Calculated properties

Compound & Space group & Case & Method & Remark & Result \\
\hline
gas-phase dissociation Si(NMe2)2(OEt) → Si(NMe2)(OEt) + NMe2 & - & - & B2GP-PLYP-D3(BJ)//ωB97X-D3(BJ) & not checked against measurements & bond dissociation energy at 0 K 1.89 eV \\
CH$_3$CH$_2$CH$_2$CH$_2$ on Co/Si-terminated CoSi$_2$(110) & - & - & optB88-vdW//rev-vdW-DF2 & the same calculation in rev-vdW-DF2 missed its lab check & formation energy (against CH4(g) and H2(g)) 1.71 eV \\
low-density amorphous InGaZnO$_4$ (5.53 g/cm³) & - & O atom (bonded to 1 In, 1 Ga and 2 Zn at 1.87 to 2.29 Å), defect-free, melt-quenched sample 6 & r2SCAN & such values missed their lab check; a learned potential made the glass & quadrupole coupling C_Q of ¹⁷O 1.49 MHz; field-gradient asymmetry η 0.47 \\
single Au atom on free-standing monolayer 1H-MoTe$_2$ with a single Mo vacancy & - & at the relaxed adatom position & r²SCAN+rVV10 & - & Bader charge of Au -0.25 e; Hirshfeld moment of Au 0.03 μB; net spin moment 3 μB; shortest Au-Te distance 2.58 Å \\
Si(110) with adsorbed H covering the rest of the surface & - & band of the antisymmetric Si-Cl stretch of Cl bonded to Si (2 modes per cell) at the reacting site after the step SiHCl3(g) → SiCl3* + H* (at two bonded surface atoms (bare Si and bare Si)), in-plane cell area of 1.3 nm² & r²SCAN+rVV10 & the product may have lower forms & harmonic wavenumber (intensity-weighted mean) 559 cm-1; harmonic wavenumber with D in place of H 559 cm-1 \\
the first intermediate in the aqueous cleavage of the Si-N bond of Si(NH2)3-NH2 (a cluster model of silicon nitride) by acid hydrolysis with H3O⁺ & - & 3 further explicit waters, etchant at 1 mol/L, associative path; at this point: adduct & B3LYP-D4/C-PCM & - & Si-N distance (bond to the leaving group) 1.962 Å; Si-O distance (new bond) 1.938 Å; angle between the new bond and the bond to the leaving group 179 degrees \\
polar orthorhombic (Pca21) Hf0.5Zr0.5O2 with Y on 12.5% of the cation sites and W on 6.25% of the cation sites & - & stress-free, one quasi-random Hf13Zr13Y4W2O64 cell & LDA & - & mean static permittivity (at fixed strain) 24.2; static permittivity along the long axis a (at fixed strain) 20.7; static permittivity along b (at fixed strain) 27.0; static permittivity along the polar axis c (at fixed strain) 25.0 \\
otherwise H-saturated 4H-SiC(0001) & - & reaction PH2* → PH* + H* (decomposition of an adsorbed fragment; the group's H moves to a surface Si atom that is two bonds from its site) at two neighbouring top atoms (Si-PH2 and bare Si), A = 0.98 nm² per surface cell & r²SCAN+rVV10 & - & length of the new H-Si bond in the product 1.49 Å \\
bare Mo(110) & - & MoO2Cl2 adsorbed on a full inhibitor layer of benzaldehyde (bound by benzaldehyde → C7H5O* + ½ H2; 2.0 per nm²), 1.54 nm² cell & transition-state theory on r²SCAN+rVV10 & not checked against measurements; with estimated vibrations & Arrhenius activation energy of molecular desorption (400 °C) 2.62 eV; log10 of the prefactor of molecular desorption in s⁻¹ (400 °C) 18.2; log10 of the rate constant of molecular desorption in s⁻¹ (250 °C) -7.1; log10 of the rate constant of molecular desorption in s⁻¹ (400 °C) -1.4; log10 of the rate constant of molecular desorption in s⁻¹ (550 °C) 2.1 \\
polar orthorhombic (space group No. 29) ZrO$_2$ co-substituted with Al (6.25% of cation sites) and Ga (6.25% of cation sites) plus compensating O-site vacancies (3.12% of O sites) & - & fully relaxed, one Zr$_{28}$Al$_2$Ga$_2$O$_{62}$ SQS, lowest unconstrained polarization switching pathway found for 32 f.u. & LDA & not checked against measurements; the polar phase is strongly distorted; the saddle is unconfirmed & switching barrier 48.6 meV per formula unit \\
the gas-phase dissociative electron attachment e⁻ + W(PF3) → W + PF3⁻ & - & - & ωB97M-V//ωB97X-D3(BJ) & not checked against measurements; includes a large, rough spin-orbit shift; a ground state's spin is unsure & thermochemical threshold energy at 0 K 1.15 eV \\
methylated amorphous SiO$_2$ with 2.8 × 10¹⁴ Si-CH$_3$/cm² and 1.4 × 10¹⁴ OH/cm² (SiOCH model) & - & reaction CF3C2H4SH → C3H4F3S* + H* (by S-H scission, opening one of the surface's Si-O bonds), cell footprint 1.45 nm², gas pressure set to 10 Pa & transition-state theory on ωB97M-V//r²SCAN+rVV10 & r2SCAN+rVV10 missed its lab check on sticking probabilities; one patch of a glass that a learned potential made; the slab may have a lower form; with estimated vibrations & log10 of the rate constant of the reaction from the adsorbed state in s⁻¹ (250 °C) -3.3 \\
H$_2$S on the clean SrO-terminated tetragonal SrTiO$_3$(001) surface & - & coverage 0.83 per nm², reacted: split into SH (on Sr) and H (on O), 1 S-H bond opened & r²SCAN+rVV10 & not checked against measurements; the real surface's reconstruction is left out; other products may be lower & reactive adsorption energy from the gas (negative if exothermic) -1.95 eV \\
isolated neutral Fe–Hg diatomic system & - & lowest electronic state found, classical scattering, repulsive part of the potential, vs. center-of-mass energy & scalar-relativistic LDA & not checked against measurements & momentum-transfer cross section (at 100 eV) 4.55 Å²; momentum-transfer cross section (at 300 eV) 2.86 Å²; momentum-transfer cross section (at 1000 eV) 1.61 Å²; momentum-transfer cross section (at 3000 eV) 0.899 Å² \\
Hacac/Rh(111) & - & Hacac: acetylacetone (enol) & optB88-vdW//rev-vdW-DF2 & the same calculation in rev-vdW-DF2 missed its lab check & adsorption energy (negative if bound) -1.57 eV; formation energy (against CH4(g), H2O(g) and H2(g)) 3.66 eV \\
bare m-HfO$_2$($\bar{1}$11) surface & - & ordered monolayer of the phosphonic acid C12H11O3P (R-PO(OH)2 → RPO3H* + H*, R = biphenyl-4-yl, H* on a surface anion), 4.58 molecules/nm², 2 per cell & rev-vdW-DF2 & this kind of calculation missed its lab check; such tilts were far too large; a proton has passed between the heads, so the equation gives their average form & mean tilt of the tails from the surface normal 23.5 degrees \\
the product complex of the gas-phase silylation TaI5 + Si2H6 → Ta(SiH3)I4 + SiH3I & - & singlet & PBE0-D3(BJ)//ωB97X-D3(BJ) & not checked against measurements & enthalpy at 298 K relative to the separated reactants 2.0 kJ/mol \\
oxidation of the Si–Ge bond in the SiGe cluster model Si(GeH$_3$)$_2$F-GeH$_3$ by HO$_2$⁻ in water & - & 1 M etchant, +3 explicit H2O, multi-step oxidation & r²SCAN-D4/SMD//B3LYP-D4 & this method missed its lab check; the change with temperature is unreliable; rough, as its top isn't a saddle; ωB97M-V's barriers for Ge and SiGe are far above those from measured etch rates & log10 of the Eyring rate per bond in s⁻¹ (80 °C, 1 mol/L of etchant) 6.5 \\
SiH$_2$F$_2$ on the Ni/Si-terminated NiSi(010) surface (b < a < c setting) & - & - & rev-vdW-DF2 & - & zero-point energy change on adsorption -0.01 eV; net Bader charge on the adsorbate -0.14 e; work function change on adsorption (one adsorbate per 1.16 nm²) 0.33 eV; highest harmonic wavenumber of the adsorbate 1550 cm-1 \\
amorphous indium zinc oxide with an atomic In:Zn ratio of 1:5 & - & Zn atom (bonded to 5 O; 3.92 Å from the defect) at an O vacancy holding one H (charge -1; as H on metal; the missing O was bonded to 1 In and 3 Zn; nearest metals Zn at 1.8 Å, Zn at 2.2 Å, In at 2.3 Å, Zn at 2.5 Å and Zn at 3.1 Å) & r2SCAN & such values missed their lab check; a learned potential made the glass; it may ionize in a larger cell; metals trap two of the electrons, and in HSE06 such forms are almost never as stable as charge +1 & quadrupole coupling C_Q of ⁶⁷Zn 31.0 MHz; field-gradient asymmetry η 0.36 \\
alpha-Al$_2$O$_3$ & R$\bar{3}$c & carbon dopant on an oxygen site, defects of charge -2 at 1×10²⁰ cm⁻³, no scattering by free electrons or holes, mean over crystal directions & r²SCAN + T-matrix and Boltzmann transport & this method missed its lab check on dopants that give free carriers; the defect's scattering is probably a little low; the change in the bonds probably reaches beyond the atoms calculated & lattice thermal conductivity at 200 K 60.9 W/(m K); lattice thermal conductivity at 400 K 24.3 W/(m K); lattice thermal conductivity at 600 K 16.0 W/(m K) \\
a-In–Ga–Zn–O with cation ratio In:Ga:Zn = 5:1:6 & - & Zn atom (bonded to 4 O at 1.91 to 2.05 Å), defect-free, melt-quenched sample 3 & LAK on r²SCAN geometries & such values missed their lab check; a learned potential made the glass & quadrupole coupling C_Q of ⁶⁷Zn -20.0 MHz \\
clean Ru(0001) & - & band of the wag of NH2 bonded to two Ru (one mode per cell) at the reacting site after the step NH3 → NH2* + H* (NH3 dissociates at a bond to H), in-plane cell area of 1.0 nm² & rev-vdW-DF2 & not checked against measurements; the product may have lower forms & infrared intensity (per cell, field normal to the surface) 0.1 km/mol \\
TaAs & I4$_1$md & freestanding NW (wire axis ∥ [100], D = 1.01 nm), longitudinal transport at 300 K, one 16-atom Ta$_8$As$_8$ unit per period & r2SCAN & not checked against measurements; partly reconstructed from the ideal cut & ballistic conductance 2.62 G₀; ballistic conductance per cross-sectional area 0.252 ×10¹⁵ S/m²; ratio to the bulk's ballistic conductance per area 6.17; ratio to the bulk's conductivity (at the same constant relaxation time) 2.88 \\